DFT results

When interstitial hydrogen near the interface of nitridated SiO₂ on 4H-polytype SiC(112̄0) (1.4 Å from interface 1 in a-SiO₂, bonded to 1 N for q = +1 and to 1 Si for q = -1) is calculated with TASK (remark: one site in one model; a metastable level in HSE06; the H stays a proton, with its electrons on the stack's own atoms; the same calculation in HSE06 missed its lab check), the transition level above valence band of 4H-SiC (0/-1) is 0.99 eV.